Simulation summary

* dissociative electron ionisation of an isolated GaH(OH<sub>2</sub>) molecule into GaH⁺, neutral H<sub>2</sub>O and 2 outgoing electrons: B2GP-PLYP-D3(BJ)//ωB97X-D3(BJ) (remark: not checked against measurements) thermochemical threshold energy at 0 K 8.61 eV
* gas-phase dissociative ionization e⁻ + MoOCl(NEtMe) → MoOCl⁺ + NEtMe + 2 e⁻: r²SCAN-D4//ωB97X-D3(BJ) (remark: not checked against measurements; a ground state's spin is unsure) thermochemical threshold energy at 0 K 11.65 eV